Calculated properties

Formula & Space group & System & Functional & Remark & Surface energy per unit area [J/m2] & experiment \\
\hline
FeCoPt & I4mm & (100) face, 4.0 Å thick & r2SCAN meta-GGA & doubtful: it includes the strain energy of another functional's geometry & 2.07 & - \\
B$_{5}$N$_{4}$P & I-4 & (100) face, 6.0 Å thick & r2SCAN meta-GGA & - & 2.80 & - \\
MgPb$_{3}$S$_{4}$ & R-3m & (11-20) face, 8.1 Å thick & PET-MAD-S 1.6 (machine-learned potential) & - & 0.30 & - \\
Sr$_{2}$Ga$_{3}$ & Cmcm & (001) face, 10.8 Å thick & HSE06 hybrid DFT & doubtful: it includes the strain energy of another functional's geometry & 0.86 & - \\
CsK$_{2}$At$_{3}$ & P-3m1 & (11-20) face, 10.4 Å thick & r2SCAN meta-GGA & - & 0.17 & - \\
Pd3Bi & Pmma & (100) surface, 7.0 Å film & r2SCAN meta-GGA & - & 0.96 & - \\
Ag$_{4}$TeO$_{5}$ & I4/m & (001) face, 7.8 Å thick & DFT (PBEsol) & - & 0.66 & - \\
AgPbAsS$_{3}$ & P2$_{1}$/c & (001) face, 7.2 Å thick & r2SCAN meta-GGA & - & 0.27 & - \\
Ca$_{2}$Rh & Fm-3m & (111) face, 15.7 Å thick & DFT (PBEsol) & - & 0.60 & - \\
La$_{2}$PTe & R3m & (11-20) face, 12.7 Å thick & r2SCAN meta-GGA & - & 0.97 & - \\
CaZnSn & F-43m & (110) face, 9.3 Å thick & DFT (PBEsol) & - & 0.90 & - \\
LaAl$_{2}$Ge$_{2}$ & P-3m1 & (11-20) face, 6.4 Å thick & DFT (PBEsol) & - & 0.98 & - \\
ThPd2Ge2 & I4/mmm & (100) surface, 6.4 Å film & r2SCAN meta-GGA & - & 1.56 & - \\
CsZnInCl$_{6}$ & P312 & (11-20) face, 9.7 Å thick & r²SCAN+SOC & doubtful: it includes the strain energy of another functional's geometry & 0.15 & - \\
Mg$_{5}$PdAg$_{4}$ & P4/mmm & (101) face, 12.7 Å thick & r²SCAN+SOC & doubtful: it includes the strain energy of another functional's geometry & 1.17 & - \\
Y3NiIn5 & P-62m & (10-10) surface, 12.8 Å film & HSEsol & doubtful: it includes the strain energy of another functional's geometry & 1.15 & - \\
Co$_{2}$Ag$_{3}$Cu & P3m1 & (11-20) face, 5.4 Å thick & HSE12s & doubtful: it includes the strain energy of another functional's geometry & 1.02 & - \\
hcp Au & - & (11-20) face, 8.6 Å thick & EAM (force field) & - & 0.96 & Au (Fm-3m): mean surface energy = 1.37 J/m² (in ultra high vacuum or helium) \\
Ti$_{3}$Sb & I4/mcm & (101) face, 11.6 Å thick & PET-OMAD-S (machine-learned potential) & - & 1.56 & - \\
Mn3Ni2 & P4/mmm & (101) surface, 10.8 Å film & r²SCAN+rVV10 & doubtful: it includes the strain energy of another functional's geometry & 2.29 & - \\
CaBi$_{2}$O$_{4}$ & Fdd2 & (010) face, 11.9 Å thick & DFT (PBEsol) & - & 0.48 & - \\
Ba$_{8}$La & I4/mmm & (100) face, 19.0 Å thick & WC & doubtful: it includes the strain energy of another functional's geometry & 0.63 & - \\
Nb$_{5}$Se$_{4}$ & I4/m & (001) face, 6.8 Å thick & r2SCAN meta-GGA & - & 1.31 & - \\
LaAgSeTe & R-3m & (11-20) face, 11.8 Å thick & DFT (PBEsol) & - & 0.46 & - \\
Pb$_{2}$SnSTe$_{2}$ & P3m1 & (11-20) face, 8.8 Å thick & r2SCAN meta-GGA & - & 0.20 & - \\
Pb$_{5}$S$_{3}$Se$_{2}$ & C2/m & (100) face, 12.2 Å thick & r²SCAN+SOC & doubtful: it includes the strain energy of another functional's geometry & 0.33 & - \\
HfZrNb$_{2}$Si$_{2}$ & I4mm & (100) face, 3.8 Å thick & PET-OMAD-S (machine-learned potential) & - & 2.29 & - \\
Hf2TaIr & P4/mmm & (110) surface, 4.6 Å film & SevenNet-l3i5 (machine-learned potential) & - & 1.39 & - \\
Ag$_{5}$Cu$_{4}$ & Fmm2 & (010) face, 11.8 Å thick & DFT (PBEsol) & - & 1.21 & - \\
orthorhombic KCN & Pmmn & (001) face, 5.3 Å thick & PET-OMAD-S (machine-learned potential) & - & 0.27 & - \\
MgCdO2 & Pmmn & (010) surface, 4.5 Å film & MS0 & doubtful: it includes the strain energy of another functional's geometry & 0.68 & - \\
Ti$_{5}$Ni$_{7}$ & P-3m1 & (10-10) face, 8.2 Å thick & DFT (PBEsol) & - & 2.38 & - \\